Within CCSD(T)//ωB97X-D3(BJ), electron-impact ion-pair formation from gas-phase HONO giving NO<sub>2</sub>⁺ and H⁻ (parent molecule: nitrous acid) (remark: not checked against measurements) is found to have a thermochemical reaction threshold ΔE(0 K) of 12.15 eV.
gaseous SiCl3N(CH3)2 (10 Pa in 100 Pa of N2) was studied in unimolecular rate theory on PBE0-D3(BJ) (remark: the same calculation in ωB97M-V missed its lab check on main-group rates), where its upper bound on the total one-step unimolecular decomposition rate constant, as log10(k/s⁻¹), at 100 °C equals -29.9, its upper bound on the total one-step unimolecular decomposition rate constant, as log10(k/s⁻¹), at 200 °C equals -19.5, its upper bound on the total one-step unimolecular decomposition rate constant, as log10(k/s⁻¹), at 300 °C equals -12.7, its upper bound on the total one-step unimolecular decomposition rate constant, as log10(k/s⁻¹), at 400 °C equals -7.9 and its T at which k<sub>uni</sub>,max = 0.01 s⁻¹ (upper bound, all one-step unimolecular decomposition channels) equals 585 °C.
the gas-phase reaction Al(CH3CH(CH2)CH3)Br2 → AlHBr2 + CH3C(CH2)CH3 was studied in r²SCAN-D4//PBE0-D3(BJ) (remark: the same calculation in ωB97M-V missed its lab check), where its molar reaction enthalpy at 298 K equals 115.2 kJ/mol.
the step RhH* + H* ⟶ H<sub>2</sub>* + Rh* on the Rh(111) slab was studied in harmonic transition-state theory on RPBE//rev-vdW-DF2, where its base-10 logarithm of the per-site forward rate constant in s⁻¹ at 200 °C and unit coverages equals 6.5, its base-10 logarithm of the per-site forward rate constant in s⁻¹ at 300 °C and unit coverages equals 7.9, its base-10 logarithm of the per-site forward rate constant in s⁻¹ at 400 °C and unit coverages equals 8.8 and its 300 °C reverse rate constant per site at unit coverages, log10(k/s⁻¹) equals 12.6.